Calculated properties

CsTc(SO4)2 in P-3 by r2SCAN → ⟨q<sub>Bader</sub>⟩(Cs) 0.93 e, ⟨q<sub>Bader</sub>⟩(Tc) 1.91 e, ⟨q<sub>Bader</sub>⟩(S) 4.07 e, ⟨q<sub>Bader</sub>⟩(O) -1.37 e
MgZrRh2 in P4/mmm by r2SCAN → ⟨q<sub>Bader</sub>⟩(Mg) 1.58 e, ⟨q<sub>Bader</sub>⟩(Zr) 1.65 e, ⟨q<sub>Bader</sub>⟩(Rh) -1.61 e